{"formula": "bare (110) face of tungsten", "case": "reaction Hf(NMe2)4 → C8H23HfN4* + H* (by C-H scission; Hf(NMe2)4 = tetrakis(dimethylamido)hafnium), 1.13 nm² cell, gas at 10 Pa", "xc": "transition-state theory on rev-vdW-DF2//r2SCAN+rVV10", "remark": "this method missed its lab check on sticking probabilities", "log10 of the net rate per site in s⁻¹, ignoring competing reactions (150 °C)": 4.1, "log10 of the net rate per site in s⁻¹, ignoring competing reactions (250 °C)": 4.1, "log10 of the net rate per site in s⁻¹, ignoring competing reactions (350 °C)": 4.0, "log10 of the net rate per site in s⁻¹, ignoring competing reactions (450 °C)": 4.0}
{"formula": "polar Pca2₁ HfO₂ containing Al on 6.25% of cation sites together with compensating O-site vacancies on 1.56% of O sites", "case": "(111) film at -2% biaxial strain, one quasi-random Hf30Al2O63 cell", "xc": "r2SCAN+rVV10", "remark": "not checked against measurements; the polar phase is strongly distorted", "lattice constant a [Å]": 5.202, "lattice constant b [Å]": 4.999, "lattice constant c [Å]": 5.020}
{"formula": "cubic Mo (molybdenum)", "sg": "Im3̄m", "case": "randomly distributed N interstitials, 6.0 per 100 lattice sites", "xc": "DFT-PBEsol", "root-mean-square displacement of the atoms from their lattice sites [Å]": 0.16, "largest principal strain against the perfect crystal at equal volume (in any cell, uncertain by up to 2 points) [%]": 0.7, "mean number of Mo neighbors of an interstitial": 6}
{"formula": "CH₃C(ads) → CH₂C(ads) + H(ads) on Si-terminated TaSi₂(101̄2)", "xc": "RPBE//rev-vdW-DF2", "activation barrier from the adsorbed reactant [eV]": 1.02}